With r2SCAN + harmonic transition-state theory, we obtain for a Si3≡C• dangling bond near the SiO2/4H-SiC polar-face interfaces, model 2 (0.8 Å into the 4H-SiC from interface 2, the C face, (000-1), of 4H-SiC against SiO2, total charge 0, reaction: C• + H2 → C-H + H) (remark: one path at one site in one model; only H's modes are counted; no tunnelling; the same calculation in HSE06 missed its lab check) a kinetic isotope effect on the reverse rate, hydrogen over deuterium (at 125 °C) of 1.9 and a kinetic isotope effect on the reverse rate, hydrogen over deuterium (at 400 °C) of 1.7.

Calculations on V_O near the GeO2/Ge(001) interface (1.9 Å into the amorphous GeO2 from interface 1, total charge +1, reaction: Ge-H-Ge → Ge-Ge + H on a nearby anion) with r2SCAN + harmonic transition-state theory (remark: one path at one site in one model; the products have a lower arrangement; only H's modes are counted; no tunnelling; not checked against measurements) yield a kinetic isotope effect on the reverse rate, hydrogen over deuterium (at 125 °C) of 4.8 and a kinetic isotope effect on the reverse rate, hydrogen over deuterium (at 400 °C) of 2.6.

With r2SCAN + harmonic transition-state theory, we obtain for a regular Si-Si bond near the interface of SiO2 on Si(001) (model 3) (1.6 Å into the Si from interface 1, total charge 0, reaction: Si-Si + H2S → Si-SH + H-Si) (remark: one path at one site in one model; an end point may not be fully relaxed; more than one step, with one saddle converged; the products have a lower arrangement; only H's modes are counted, with one too many at the saddle; no tunnelling; not checked against measurements) a kinetic isotope effect on the reverse rate, hydrogen over deuterium (at 125 °C) of 1.1 and a kinetic isotope effect on the reverse rate, hydrogen over deuterium (at 400 °C) of 1.0.

Calculations on a near-interface oxygen vacancy at Al2O3/4H-SiC(0001) (5.4 Å into the amorphous Al2O3 from interface 1, the Si face, (0001), of 4H-SiC against Al2O3, total charge +1, reaction: H in the O vacancy → the vacancy + H on a nearby anion) with r2SCAN + harmonic transition-state theory (remark: one path at one site in one model; the products have a lower arrangement; only H's modes are counted; no tunnelling; not checked against measurements) yield a kinetic isotope effect on the reverse rate, hydrogen over deuterium (at 125 °C) of 4.5 and a kinetic isotope effect on the reverse rate, hydrogen over deuterium (at 400 °C) of 2.6.